amorphous Ga-Zn oxide (Ga:Zn = 1:1), O atom (neighbours Ga at 1.83 Å (which has 4 O), Zn at 1.92 Å (3 O), Zn at 1.92 Å (4 O); 2.86 Å from the defect) at an O vacancy (charge 0; the missing O was bonded to 1 Ga and 2 Zn; nearest metals Ga at 1.5 Å, Zn at 1.6 Å, Zn at 1.7 Å, Zn at 3.5 Å and Zn at 3.6 Å), 1 eV broadening, energy scale calibrated to ZnO's measured peak | LAK with a full core hole on r²SCAN geometries (remark: not checked against measurements; a learned potential made the glass) | oxygen K-edge photoabsorption cross section at peak 1 of 4: 0.97 Mb | oxygen K-edge photoabsorption cross section at peak 2 of 4: 0.81 Mb | O K-edge absorption cross section at the 3rd of 4 peaks: 0.78 Mb | O K-edge absorption cross section at the 4th of 4 peaks: 0.52 Mb
amorphous In-Ga-Zn oxide (In:Ga:Zn = 1:3:6), O atom (neighbours Ga at 1.80 Å (which has 4 O), Zn at 1.91 Å (4 O), Zn at 1.92 Å (4 O)), defect-free, quenched sample 6, 1 eV broadening, energy scale calibrated to ZnO's measured peak | r²SCAN with a full core hole (remark: not checked against measurements; a learned potential made the glass) | oxygen K-edge photoabsorption cross section at peak 1 of 4: 1.14 Mb | oxygen K-edge photoabsorption cross section at peak 2 of 4: 0.97 Mb | O K-edge absorption cross section at the 3rd of 4 peaks: 0.56 Mb | O K-edge absorption cross section at the 4th of 4 peaks: 0.52 Mb